First-principles data

With RPBE on rescaled PBEsol geometries, we obtain for adsorbed atomic S on the (0001) surface of Ru (space group P63/mmc) (unreconstructed, with the B step (close-packed, with a triangular microfacet), on the vicinal (01-19) surface with terraces 10.5 Å wide on average, between A and B steps in turn, one S per 8.1 Å of step) (remark: the same calculation in r2SCAN+rVV10 missed its lab check) a step-edge binding energy E_b (most favourable terrace site to most favourable step site, positive for attraction to the step) of 0.12 eV, a ΔE_step per unit step length (S, terrace → step) of -14 meV/Å, a log10 of the step-to-terrace site occupancy ratio (most stable site of each, dilute Boltzmann estimate at 25 °C) of 1.9, a log10 of the step-to-terrace site occupancy ratio (most stable site of each, dilute Boltzmann estimate at 200 °C) of 1.2 and a log10 of the step-to-terrace site occupancy ratio (most stable site of each, dilute Boltzmann estimate at 400 °C) of 0.9. Calculations on a foreign Au atom on the (111) crystal face of copper (Cu) (space group Fm-3m, #225) (close-packed, square-faceted A steps separated by 12.4 Å terraces on unreconstructed vicinal (557), one Au for every 7.6 Å of step) with DFT (PBEsol) (remark: the same calculation in r2SCAN+rVV10 missed its lab check; the binding is too near zero to tell its sign) yield a step-edge binding energy E_b (most favourable terrace site to most favourable step site, positive for attraction to the step) of 0.02 eV, a ΔE_step per unit step length (Au, terrace → step) of -2 meV/Å, a log10 of the step-to-terrace site occupancy ratio (most stable site of each, dilute Boltzmann estimate at 25 °C) of 0.3, a log10 of the step-to-terrace site occupancy ratio (most stable site of each, dilute Boltzmann estimate at 200 °C) of 0.2 and a log10 of the step-to-terrace site occupancy ratio (most stable site of each, dilute Boltzmann estimate at 400 °C) of 0.1.